Simulation summary

When the (100) surface of TiCo (Pnma) (5.2 Å film) is calculated with r²SCAN, the surface energy is 2.5 J/m2.

We ran r²SCAN on the (100) surface of GdCo2B2 (I4/mmm) (8.8 Å film) (remark: doubtful) and found that its surface energy is 2.8 J/m2.

When S substituting for Se (4-fold site) in Rh4InSe8 (I-4m2) (1 in 16) is calculated with r²SCAN, the substitution energy is -0.2 eV.

We ran WC on Ti at the Pt position (Ti_Pt) in L12 PtFe3 (site fraction 1/8) (remark: doubtful) and found that its density of states within about 0.4 eV of the Fermi level is 1.204 states/eV per atom, its spin polarisation near the Fermi level is -44.21 %, its net spin moment of the cell is 63.09 μB and its largest spin moment on one atom is 2.650 μB.

When a neutral missing Co atom (V_Co) in tetragonal Ga2CoMn (I4/mmm, tetragonal) (32-atom cell, μi = μi(pure element)) is calculated with SevenNet-l3i5 (machine-learned potential) (remark: doubtful: it relaxed to a cell whose proportions differ from the given one's by over 8%), the defect formation energy is 0.5 eV.

We ran HSE06 on monoclinic Ti4CO5(100) (C2/m, monoclinic) (18.3 Å slab) and found that its calculated band gap is 0.0 eV.

We ran HSE06 on orthorhombic La2Sb(001) (Pnma, orthorhombic) (15.7 Å slab) and found that its work function is 2.7 eV.

We ran evGW@r2SCAN on neutral antisite In on the Ga sublattice (In_Ga) (site 2 of 2) in orthorhombic Al2Ga3InN6 (C222, orthorhombic) (periodic cell with 24 atoms) and found that its calculated widest gap near the Fermi level is 3.244 eV and its calculated gap between filled and empty levels is 3.244 eV.

We ran r²SCAN on a neutral Sc vacancy in Sc3InS (Pm-3m) (40-atom cell, from the pure elements) (remark: doubtful) and found that its defect formation energy is 0.9 eV.

We ran PBEsol on GaLiSi2O6 clinopyroxene(001) (C2/c, monoclinic) (5.0 Å slab) and found that its electron affinity is 4.4 eV.

When Ga3Al4N7 (R-3m) is calculated with r²SCAN, the lattice constant a is 2.911 Å and the lattice constant c is 49.95 Å.

We ran r²SCAN on a neutral missing P atom (V_P) in tetragonal Pd7ScP2 (I4/mmm, tetragonal) (periodic cell with 30 atoms) and found that its mean outward shift of the defect site's first shell of neighbours is -0.005 Å and its largest shift of a host atom is 0.097 Å.

When a neutral Cu interstitial in RuAgBi2O6 (R3) (30-atom cell, from the pure elements) is calculated with PET-OMat-S (machine-learned potential), the defect formation energy is 0.9 eV.

We ran MEAM (force field) on monoclinic CuAg5 (Cm, monoclinic) and found that its volume is 16 Å³/atom.

When orthorhombic Ga3La3Ge(010) (Imm2, orthorhombic) (11.1 Å slab) is calculated with r²SCAN, the density of states within about 0.2 eV of the Fermi level is 0.723 states/eV per atom.

We ran r²SCAN on In substituting for Ga in La5Ru3Ga2 (I213) (1 in 8) and found that its lattice constant a is 9.934 Å, its mean distance from the doped site to its 3 nearest neighbours is 2.814 Å and its change in volume per atom is 0.970 %.

We ran r²SCAN on rhombohedral ordered In0.25Al0.75P0.75Sb0.25 (R3m, rhombohedral) and found that its calculated smallest direct gap is 1.092 eV.

When Fe at the Ti position (Fe_Ti) in trigonal Sn3TiSSe7 (P3m1, trigonal) (site fraction 1/4) is calculated with r2SCAN+rVV10, the lattice constant a is 3.751 Å, the lattice constant c is 24.51 Å, the mean distance from the doped site to its 6 nearest neighbours is 2.572 Å and the change in volume per atom is -0.208 %.

We ran PET-OMAD-S (machine-learned potential) on rhombohedral AuV6 (R-3, rhombohedral) (remark: without LO-TO splitting) and found that its top optical phonon is 290 cm-1.

When Bi substituting for Si in ZrSiO4 (I41/amd) (1 in 8) is calculated with N12, the net spin moment of the cell is 1 μB and the largest spin moment on one atom is 0.170 μB.

We ran Stillinger-Weber (force field) on cubic ordered ZnTe0.25S0.75 (P-43m, cubic) and found that its energy of mixing from ZnS and ZnTe in the F-43m structure is 45.20 meV/atom.

We ran HSE06 on monoclinic Ti2Bi2O7(110) (C2/m, monoclinic) (5.6 Å slab) and found that its mean distance to the nearest neighbour is 1.861 Å, its distance between the film's outermost nuclei is 4.701 Å and its shortest distance between two atoms is 1.714 Å.

When a sheet of monoclinic ordered HfSe0.5Te1.5 (Pm, monoclinic) (thickness 1 layer) is calculated with vdW-DF3-opt2, the density of states within about 0.2 eV of the Fermi level is 0.197 states/eV per atom.

When a neutral V vacancy in TaVN (P3m1) (27-atom cell, from the pure elements) is calculated with PET-OMat-S (machine-learned potential), the defect formation energy is 2.2 eV.